We ran SG4 on Sc$_{2}$InYN$_{4}$ (space group P2/m) and found that its min. optical phonon freq. at Γ (imag. as negative) is 115.6 cm^-1.